Calculated properties

Q: What does LDA give for a (010)-oriented monoclinic ordered Sc0.5In0.25Al0.25N surface (C2/m) (t_film = 7.9 Å)?
A: The ionization potential is 4.12 eV.

Task: estimate the LDA result for rhombohedral NaCrSe2 (R-3m).
Answer: largest spin moment on one atom 3.313 μB
Experiment gives NaCrSe2 (R-3m) an ordered moment of 2.36 μB (for Cr, powder neutron diffraction).

Task: estimate the PBE result for Co substituting for Ru in marcasite-type RuP2 (Pnnm) (12.5% Co).
Answer: lattice constant a 5.114 Å, lattice constant b 5.887 Å, lattice constant c 2.892 Å, mean distance from the doped site to its 6 nearest neighbours 2.309 Å and change in volume per atom -1.232 %

Task: estimate the PBE result for rhombohedral ordered LaAl0.5Ga0.5O3 (R-3) (remark: doubtful).
Answer: hole mass (harmonic mean over directions) 1.628 m_e

Task: estimate the LDA result for a (010)-oriented orthorhombic ordered W0.75Mo0.25 surface (Cmmm) (t_film = 6.7 Å).
Answer: calculated band gap 0.00 eV

Task: estimate the PBE result for tetragonal LaBi2GaBr3 (P4/mmm).
Answer: density of states within about 0.4 eV of the Fermi level 0.501 states/eV per atom

Task: estimate the RPBE result for the (11-20) surface of α-GeTe (R3m) (8.4 Å film).
Answer: ionization potential 4.64 eV

Q: What does PBE+D3(BJ) give for matlockite-type BaFI (remark: doubtful: it includes the strain energy of another functional's geometry)?
A: The energy of formation is -3.12 eV per atom.

Task: estimate the GFN1-xTB (tight binding) result for a gallium-for-germanium substitution (site 1 of 3) in monoclinic GeC (C2) (1 in every 15 substituted).
Answer: density of states within about 0.4 eV of the Fermi level 0.301 states/eV per atom

Task: estimate the LDA (VWN) result for an arsenic-for-selenium substitution (next to 3 Ti) in trigonal TiPtSe4 (P-3m1) (25% As-doped).
Answer: density of states within about 0.4 eV of the Fermi level 0.383 states/eV per atom

Task: estimate the r2SCAN+D3(BJ) result for a phosphorus-for-selenium substitution (site 1 of 4) in trigonal SnPtS2Se2 (P3m1) (1 in every 12 substituted).
Answer: lattice constant a 3.686 Å, lattice constant c 22.77 Å, mean distance from the doped site to its 3 nearest neighbours 2.320 Å and change in volume per atom -1.004 %

Q: What does PBE give for a (0001)-oriented hexagonal Mn3Sn surface (P6_3/mmc) (t_film = 8.5 Å)?
A: The net moment is 1.68 μB per atom.